DFT results

Compound	Space group	System	Theory	Remark	Result
cyclo[CH(SiI)CHCHCHCH] adsorbed on Si-terminated PtSi(011) (axes b < a < c)	-	-	rev-vdW-DF2	some starts fell apart, so it may be short-lived	q_ads (Bader) -0.79 e; ΔΦ (after minus before adsorption) at one adsorbate per 1.58 nm² -0.32 eV; upper end of the adsorbate's harmonic vibrational spectrum 3099 cm^-1
TiN(111), with a full layer of O in the places of the next N, after adsorbing 3.2 F per nm²	-	periodic surface cell, 0.93 nm² in area	r2SCAN+rVV10	a rebuilt layer, which a real surface needn't reach; from a provisional projection	average ICOHP of the intact Ti–O back bonds before surface modification (lifted surface Ti bonded to 1 added F) -4.21 eV; ICOHP_avg of retained Ti–O back bonds following the modification step (lifted surface Ti coordinated by 1 introduced F) -5.66 eV
RhAl (rhodium aluminide)	Pm-3m	randomly distributed C interstitials, N_defects/N_sites = 2.8/100	LDA on PBEsol geometries	a cell changed shape, which a film might not allow	N(EF) 0.37 states/(eV atom)
an adatom of Se on free-standing monolayer 2H-MoS2	-	-	dielectric-dependent range-separated hybrid r2SCAN	a charge is only barely stable	q at EF = E_VBM + Eg/2 0.00 e; maximum stable defect charge q_max 1 e; q_min (stable charge states) 0.00 e
F⁻-induced scission of the Ge-H bond of Ge(GeH3)(OH)2-H (a Ge model cluster) in water	-	1 M etchant, 3 more waters treated explicitly, associative channel	ωB97M-V/C-PCM//B3LYP-D4	this method missed its lab check; the change with temperature is unreliable; ωB97M-V's barriers for Ge and SiGe are far above those from measured etch rates	per-bond log10 TST rate (rate in s⁻¹) for 1 M etchant at T = 80 °C -9.4
Te-doped Si (Fd-3m, 3.12 at.% substitutional Te, 1.5×10²¹ cm⁻³)	-	non-SOC calculation, ordered array of neutral impurities, host at its undoped r2SCAN lattice constants	DFT-r2SCAN	the same calculation in HSE06 missed its lab check	calculated bandgap shift upon doping, measured between the host-like band edges -0.130 eV
bare AlN(10-10)	-	N atom (bonded to H and 2 C, and to Al of the surface; donating an H bond to N) of intact adsorbed HNMe2, coverage 1.08 per nm²	PBEsol ΔSCF on r2SCAN+rVV10 geometries	its lab check passed, but had no case like this	EB(N 1s) (adsorbate-free surface E_vac = 0, calibrated to one experimental line) 405.36 eV; XPS chemical shift of N 1s from the substrate component 4.00 eV
[Au(C3H3O4)(OH)]⁻ dissolved in water	-	linear, singlet, ligand bound by 1 carboxyl O, protonated at carboxyl O; ligand, in any protonation state: malonate	ωB97M-V/SMD//B3LYP-D4 with 12 explicit outer waters	-	summed IAO partial charge of the outer waters -0.32 e